First-principles data

Compound, Space group, System, Method, Remark, Result
calcium metavanadate(110) slab, C2/c, film thickness 14.0 Å, WC, -, ionization energy 6.61 eV
NbMo3S7Se, Cm, "neutral Mo vacancy (next to 6 S), 24-atom cell", r²SCAN, "doubtful: the cell, or its vacuum, may be too small for this result", density of states within about 0.4 eV of the Fermi level 0.141 states/eV per atom
Ca5Mg, P4/mmm, -, LDA, -, density of states within about 0.2 eV of the Fermi level 1.164 states/eV per atom
Na2PdSe2(100) slab, Cmc21, film thickness 3.7 Å, LDA, -, theoretical band gap 1.18 eV
Ti2ZnSn, I4/mmm, "(100) surface, 4.0 Å film", rev-vdW-DF2, -, work function 4.16 eV
Pt3PdNi2Si6, Pmm2, -, HSE06, -, theoretical band gap 0.00 eV
K2PtH4(100) slab, P42/mnm, film thickness 13.9 Å, HSE06, -, electron affinity 1.39 eV
MgNi3, P63/mmc, -, EAM (force field), doubtful: it relaxed to a cell whose proportions differ from the given one's by over 8%, volume 14.9 Å³/atom